First-principles data

| Formula | Space group | Theory | Computed bandgap [eV] |
|---|---|---|---|
| Al1 Ga5 N6 | Cm | PBE+D3(BJ) | 2.1 |